We ran DD-PBE0 on HSE06 geometries on a Se_O center in m-HfO2 (charge -1, spin 1/2, on the O site with 3 Hf at a mean 2.08 Å, about C1 symmetry, nucleus: Hf with 7 O at 2.05 to 2.27 Å, 5.53 Å from the atom with the most spin) and found that its net spin on the atom (in its Voronoi cell) is 0.006 electrons.
We ran r²SCAN on HSE06 geometries on N_O-Ag_Zn in zincite (ZnO) (charge 0, spin 1, about C1 symmetry, nucleus: Ag with 1 N at 2.02 Å and 3 O at 2.15 to 2.25 Å, part of the defect, 2.02 Å from the atom with the most spin) (remark: the ground state is unsure) and found that its net spin on the atom (in its Voronoi cell) is 0.429 electrons.
When Zr_Al-Y_Al in wurtzite AlN (charge -1, spin 1, about Cs symmetry, nucleus: Zr with 5 N at 2.10 to 2.79 Å, part of the defect and with the most spin) is calculated with DD-PBE0 on HSE06 geometries (remark: sensitive to the k-mesh), the net spin on the atom (in its Voronoi cell) is 0.905 electrons.
We ran hybrid DFT (HSE06) on a Cr_i center in diamond-cubic Ge (at the measured lattice, charge +1, spin 5/2, about Td symmetry, nucleus: Ge with 4 Ge at 2.45 Å, 4.71 Å from the atom with the most spin, mean of 12 alike) and found that its net spin on the atom (in its Voronoi cell) is 0.006 electrons, its net s spin on the atom (in its PAW sphere) is 0.002 electrons and its net p spin on the atom (in its PAW sphere) is 0.001 electrons.
We ran hybrid DFT (HSE06) on Hf on La's site next to a vacancy of La in hexagonal La2O3 (P-3m1) (charge +1, spin 1/2, about C1 symmetry, nucleus: La with 7 O at 2.26 to 2.81 Å, 3.35 Å from the atom with the most spin) (remark: a lower, rearranged state exists) and found that its net spin on the atom (in its Voronoi cell) is 0.004 electrons, its net s spin on the atom (in its PAW sphere) is 0.001 electrons and its net p spin on the atom (in its PAW sphere) is 0.004 electrons.
We ran r²SCAN on HSE06 geometries on W on Si's site in 3C-SiC (F-43m) (3C polytype, charge +1, spin 1/2, about D2d symmetry, nucleus: C with 3 Si at 1.89 to 1.91 Å and 1 W at 1.99 Å, 1.99 Å from the atom with the most spin, mean of 4 alike) and found that its net spin on the atom (in its Voronoi cell) is 0.025 electrons.
When In_Sn-In_Sn in cassiterite (SnO2) (charge -1, spin 1/2, about Cs symmetry, nucleus: Sn with 6 O at 2.03 to 2.09 Å, 3.71 Å from the atom with the most spin) is calculated with PBEsol on HSE06 geometries, the net spin on the atom (in its Voronoi cell) is -0.001 electrons.
We ran hybrid DFT (HSE06) on C on O's site next to Y on Hf's site in HfZrO4 (Pc) (polar orthorhombic phase, Hf and Zr in alternate (001) planes, charge 0, spin 1/2, on the O site with 2 Hf and 2 Zr at a mean 2.19 Å, about C1 symmetry, nucleus: Hf with 6 O at 2.07 to 2.24 Å and 1 C at 2.41 Å, 2.41 Å from the atom with the most spin) (remark: this charge is never the stable one) and found that its net spin on the atom (in its Voronoi cell) is 0.050 electrons, its net s spin on the atom (in its PAW sphere) is 0.002 electrons, its net p spin on the atom (in its PAW sphere) is 0.004 electrons and its net d spin on the atom (in its PAW sphere) is 0.036 electrons.